Simulation summary

crystal & case & method & remark & result \\
\hline
germanium (100) surface in the 2×1 reconstruction with one hydrogen atom bonded to each dimer atom & Cl atom (in ClMoO2; bonded to Mo) of the adsorbed product of the step Ge-H* + MoO2Cl2 → Ge-MoO2Cl* + HCl, adsorbed at a surface density of 0.78 × 10¹⁴ per cm² & r²SCAN ΔSCF on r²SCAN+rVV10 geometries & not checked against measurements; the product may have lower forms & initial-state contribution to the chlorine 2p3/2 chemical shift from chlorine bonded to molybdenum in MoO$_{2}$Cl$_{2}$ vapour -0.71 eV \\
Si(111), with one H on each top Si atom & Cl atom (in ClF, which has no bond to the surface; bonded to F) of reacted ClF3 (split into ClF (with no bond to the surface) and 2 × F (on Si)), coverage 0.87 per nm² & r²SCAN ΔSCF on r²SCAN+rVV10 geometries & not checked against measurements; other products may be lower & Cl 2p3/2 initial-state shift vs. Cl bound to 3 F in ClF$_{3}$(g) -4.55 eV \\
clean C54 TiSi$_{2}$(001) surface & Cl atom (bonded to Si) of intact adsorbed SiHCl3, adsorbed at a surface density of 0.64 × 10¹⁴ per cm² & r²SCAN ΔSCF on r²SCAN+rVV10 geometries & not checked against measurements; the thin slab distorts; the surface is metastable, as it has a lower form; at best metastable, as a reacted form is lower & initial-state contribution to the Cl 2p3/2 core-level shift relative to Cl bonded to Si in gas-phase SiHCl$_{3}$, with the work function of the adsorbate-free surface added 0.52 eV \\
bare a-InGaZnO$_{4}$ & Cl atom (bonded to Cl, and to O of the surface) of intact adsorbed Cl2, adsorbed at a surface density of 0.86 × 10¹⁴ per cm² & r²SCAN ΔSCF on r²SCAN+rVV10 geometries & not checked against measurements; one small patch, and a learned potential made the glass; partly dissociated, with a bond stretched by over 18%; at best metastable, as a reacted form is lower & initial-state part of the Cl 2p3/2 XPS chemical shift relative to chlorine bonded to one neighboring chlorine in Cl$_{2}$ vapor 0.81 eV \\
clean (110) surface of RuAl & Cl atom (in ClGe; bonded to Ge) of reacted GeCl4 (split into ClGe (on Ru) and 3 × Cl (on Al and Ru)), adsorbed at a surface density of 1.00 × 10¹⁴ per cm² & r²SCAN ΔSCF on r²SCAN+rVV10 geometries & not checked against measurements; other products may be lower & initial-state contribution to the Cl 2p3/2 core-level shift relative to Cl bonded to Ge in gas-phase GeCl$_{4}$, with the work function of the adsorbate-free surface added -0.75 eV \\
hydroxylated cubic bixbyite Y$_{2}$O$_{3}$(111) (3.1 bridging OH/nm²) & Cl atom (in ClMoO2; bonded to Mo) of the adsorbed product of the step O-H* + MoO2Cl2 → O-MoO2Cl* + HCl, adsorbed at a surface density of 0.52 × 10¹⁴ per cm² & r²SCAN ΔSCF on r²SCAN+rVV10 geometries & not checked against measurements; the product may have lower forms & initial-state contribution to the chlorine 2p3/2 chemical shift from chlorine bonded to molybdenum in MoO$_{2}$Cl$_{2}$ vapour -1.03 eV \\
HfO$_{2}$($\bar{1}$11) (monoclinic, hydroxylated, 2.3 terminal OH nm⁻² + 2.3 bridging OH nm⁻²) & Cl atom (bonded to Cl, and to Hf of the surface) of intact adsorbed Cl2, adsorbed at a surface density of 0.76 × 10¹⁴ per cm² & r²SCAN ΔSCF on r²SCAN+rVV10 geometries & not checked against measurements & initial-state part of the Cl 2p3/2 XPS chemical shift relative to chlorine bonded to one neighboring chlorine in Cl$_{2}$ vapor -0.13 eV \\
pristine iridium (111) substrate & Cl atom (in Cl2In; bonded to In) of reacted InCl3 (split into Cl2In (on Ir) and Cl (on Ir)), adsorbed at a surface density of 0.98 × 10¹⁴ per cm² & r²SCAN ΔSCF on r²SCAN+rVV10 geometries & not checked against measurements; other products may be lower & initial-state contribution to the Cl 2p3/2 core-level shift relative to Cl bonded to In in gas-phase InCl$_{3}$, with the work function of the adsorbate-free surface added -0.49 eV \\